Computed values

| formula | space group | system | functional | remark | net atomic charge of B from Bader analysis, defect charge state +3 [e] |
|---|---|---|---|---|---|
| ceria (CeO2) | Fm-3m | interstitial B | r2SCAN meta-GGA | - | 2.37 |
| alpha-MoO3 | Pnma, no. 62 | point defect B_Mo | r²SCAN+rVV10 | this charge state isn't settled | 2.44 |